Computed values

compound & symmetry & system & functional & remark & result \\
\hline
H4MnO2Cl2 & C2/m & +3% uniaxial strain along [001], other dimensions held & r2SCAN & not the ground state & maximum site-projected spin moment 4.562 μ_B; strain energy 1.192 meV per atom; uniaxial normal stress (compression negative) 1.374 GPa \\
Cs$_2$CuH$_4$ & I4/mmm & - & LDA & doubtful: the smearing may have much effect on the result & maximum site-projected spin moment 0.000 μ_B \\
L12 Pd$_3$V & - & +1% equibiaxial strain in (001) & r2SCAN & - & maximum site-projected spin moment 1.649 μ_B \\
Cs$_2$F$_6$Fe & P$\bar{3}$m1 & antiferromagnetic order between adjacent (0001) planes & PBEsol & - & maximum site-projected spin moment 3.445 μ_B; energy relative to the ferromagnetically initialized state -101.0 meV per Fe atom \\
Rb2MoBr5I & I4mm & - & HSE06 & - & maximum site-projected spin moment 1.756 μ_B \\
CuGdO$_2$ & R$\bar{3}$m & - & DD-r2SCANH & - & maximum site-projected spin moment 6.792 μ_B \\
Ba$_2$CuFeO$_3$S & P4/nmm & -1.2% equibiaxial strain in (100) & HSE06 & - & maximum site-projected spin moment 4.137 μ_B \\
F$_6$Ga$_4$Ni$_3$O$_6$ & I$\bar{4}$3m & - & r2SCAN & - & maximum site-projected spin moment 1.750 μ_B \\